Simulation summary

- MgRu₃B₄ (magnesium ruthenium boride) [Cmcm, #63]: r2SCAN 450 nm reflectance 48 %, 550 nm reflectance 46 %, 633 nm reflectance 47 %, 650 nm reflectance 47 %
- intermetallic Zr₄FeRh [I422, #97]: r2SCAN 450 nm reflectance 53 %, 550 nm reflectance 58 %, 633 nm reflectance 61 %, 650 nm reflectance 62 %
- intermetallic ScW₆Mo₅ [Immm, #71]: r2SCAN 450 nm reflectance 54 %, 550 nm reflectance 57 %, 633 nm reflectance 59 %, 650 nm reflectance 59 %
- intermetallic NbWCr₄ [F-43m, #216]: r2SCAN 450 nm reflectance 62 %, 550 nm reflectance 63 %, 633 nm reflectance 63 %, 650 nm reflectance 62 %